## trigonal TaNbCN in P3m1
PET-MAD-S 1.6 (machine-learned potential) results
elastic constant C44: 65.05 GPa

## monoclinic Ge4Se3Te in Pm, (001)-plane biaxial strain: -1.2%
HSE06@PBE results
theoretical band gap: 0.74 eV